harmonic transition-state theory on rev-vdW-DF2 predicts that the Ru(0001) surface reaction step RuOF<sub>4</sub>(s) + BH<sub>2</sub>(s) → RuOF<sub>3</sub>(s) + BH<sub>2</sub>F(s), with (s) denoting an adsorbed surface species (remark: this method missed its lab check on barriers) has a log10 k<sub>fwd</sub> (s⁻¹ per site, unit coverages) at 200 °C of 6.8, a log10 k<sub>fwd</sub> (s⁻¹ per site, unit coverages) at 300 °C of 8.0 and a log10 k<sub>fwd</sub> (s⁻¹ per site, unit coverages) at 400 °C of 8.8.